Simulation summary

r2SCAN+rVV10 gives 2L WSe2 (3R, AbA/BcB) (1 GPa pressure applied perpendicular to the layers, first letter is the lowest site, anion sites in capitals) (remark: not checked against measurements) an electron transfer from the lower layer to the upper of 1.92 ×10¹² cm⁻².